Crystal	Case	Functional	Remark	Length of the shortest oxygen–iridium bond [Å]	d_max(O–Ir) [Å]	O–B bond length to the adsorbate [Å]
(2×2)-O_fcc/Ir(111) at θ_O = 0.25	surface O atom (bonded to 2 Ir, and to B of the adsorbate; 0.3 Å above the adsorbate-free surface's top heavy atom) beside intact adsorbed BF3, at a coverage of 0.98/nm²	r2SCAN+rVV10	a bond of the surface opens	2.07	2.08	1.50